Calculated properties

Formula & Symmetry & System & Method & Remark & Aluminum-27 A-tensor principal value closest to zero [MHz] & Aluminum-27 A-tensor principal value ranked second by magnitude [MHz] & Largest-magnitude principal value of the ²⁷Al hyperfine tensor [MHz] \\
\hline
alpha-Al2O3 & R-3c & Ge on Al's site next to interstitial O, charge 0, spin 1/2, about C1 symmetry, nucleus: Al with 7 O at 1.87 to 2.12 Å, 2.01 Å from the atom with the most spin & HSE & this charge is never the stable one; the isotropic part lacks core polarization & -27.3 & -28.2 & -30.0 \\
wurtzite aluminum nitride & P6₃mc, No. 186 & S replacing N adjacent to Zr replacing Al, charge 0, spin 1, about C3v symmetry, nucleus: Al with 4 N at 1.89 to 1.92 Å, 4.38 Å from the atom with the most spin & HSE & the isotropic part lacks core polarization & -2.49 & -2.49 & -2.86 \\